First-principles data

[r2SCAN+U] KLiTiF5 [P4/nmm]: bulk modulus B = 51 GPa
[DFT-r2SCAN] Cr3Co7Ga6 [R-3m]: bulk modulus B = 172 GPa
[DFT-r2SCAN] MgNiFeRuO6 [R3]: bulk modulus B = 182 GPa
[r2SCAN+rVV10] B2As [Fddd]: bulk modulus B = 66 GPa
[r2SCAN+U] Na2FeAlMo2O10 [P-6m2]: bulk modulus B = 73 GPa
[DFT-r2SCAN] Sc2Co2Pd2CdIn [P4mm]: bulk modulus B = 110 GPa
[DFT-r2SCAN] BaAl(BO3)F2 (BABF) [P-62c]: bulk modulus B = 79 GPa
[DFT-r2SCAN] Pr3Lu3CrSbTe [P-6]: bulk modulus B = 55 GPa